Simulation summary

## bare monoclinic HfO2(001), surface Hf atom (bonded to 5 O, and to Cl of the adsorbate; 0.8 Å below the adsorbate-free surface's top heavy atom; one of 2 alike) beside reacted SiCl4 (split into Cl3Si (on Hf and O) and Cl (on Hf)), coverage 0.95 per nm²
HSE06 ΔSCF on r2SCAN+rVV10 geometries results
remark: its lab check passed, but had no case like this; the surface is metastable, as it has a lower form; includes a rearrangement of the slab; its calibration, in a metal, may not carry over; other products may be lower; less sure for a transition metal in a compound
core-level Hf 4f7/2 binding energy (from the vacuum level of the adsorbate-free surface, calibrated to one measured line): 21.92 eV